Computed values

compound & space group & case & theory & substitutional energy [eV] \\
\hline
ordered Si$_{2.5}$Ge$_{0.5}$C$_{2}$ & Cm & P$_{\mathrm{Si}}$ (site 2 of 5), 1/15 substitution & GGA-PBE & 1.46 \\